Calculated properties

Q: What does PBEsol on HSE06 geometries give for Li on Mg's site next to a vacancy of Mg in MgO [Fm-3m] (charge -1, spin 1, about C2v symmetry, nucleus: Li with 6 O at 2.08 to 2.24 Å, part of the defect, 2.22 Å from the atom with the most spin)?
A: The ⁷Li Fermi contact coupling A_iso is -1.43 MHz, the axial component b of the ⁷Li hyperfine tensor (A∥ = A_iso + 2b) is -0.76 MHz, the quadrupole coupling constant χ(⁷Li) is -0.01 MHz and the Voronoi atomic spin population ρ is -0.006 electrons.

Q: What does HSE give for a Li–vacancy defect pair (Li_Ga–v_O) in beta-gallium oxide (charge -1, spin 1/2, on the O site with 3 Ga at a mean 1.91 Å and the Ga site with 6 O at a mean 2.00 Å, about C1 symmetry, nucleus: Li with 5 O at 1.93 to 2.25 Å, part of the defect, 3.45 Å from the atom with the most spin) (remark: this charge is never the stable one)?
A: The ⁷Li Fermi contact coupling A_iso is 0.46 MHz, the axial component b of the ⁷Li hyperfine tensor (A∥ = A_iso + 2b) is 1.11 MHz, the quadrupole coupling constant χ(⁷Li) is -0.17 MHz and the Voronoi atomic spin population ρ is 0.034 electrons.

Task: estimate the r2SCAN on HSE06 geometries result for a Li–Li defect pair (Li_Ga–Liᵢ) in hexagonal gallium nitride (charge +1, spin 1, about Cs symmetry, nucleus: Li with 3 N at 1.96 to 2.04 Å, 1 Li at 2.09 Å and 4 Ga at 2.43 to 2.63 Å, part of the defect, 1.96 Å from the atom with the most spin).
Answer: ⁷Li Fermi contact coupling A_iso 2.43 MHz, axial component b of the ⁷Li hyperfine tensor (A∥ = A_iso + 2b) 1.72 MHz, quadrupole coupling constant χ(⁷Li) -0.26 MHz and Voronoi atomic spin population ρ 0.024 electrons

Task: estimate the r2SCAN on HSE06 geometries result for Li on Zn's site next to Na on Zn's site in wurtzite ZnO [P63mc] (charge -1, spin 1/2, about C1 symmetry, nucleus: Li with 4 O at 1.92 to 2.04 Å, part of the defect, 2.04 Å from the atom with the most spin).
Answer: ⁷Li Fermi contact coupling A_iso -2.77 MHz, axial component b of the ⁷Li hyperfine tensor (A∥ = A_iso + 2b) 1.59 MHz, quadrupole coupling constant χ(⁷Li) -0.14 MHz and Voronoi atomic spin population ρ -0.003 electrons

Task: estimate the r2SCAN on HSE06 geometries result for a La–Li defect pair (La_Hf–Liᵢ) in monoclinic hafnium oxide (charge +1, spin 1/2, about C1 symmetry, nucleus: Li with 4 O at 1.83 to 2.02 Å and 3 Hf at 2.58 to 2.75 Å, part of the defect, 2.8 Å from the atom with the most spin).
Answer: ⁷Li Fermi contact coupling A_iso -1.37 MHz, axial component b of the ⁷Li hyperfine tensor (A∥ = A_iso + 2b) 1.42 MHz, quadrupole coupling constant χ(⁷Li) -0.25 MHz and Voronoi atomic spin population ρ -0.003 electrons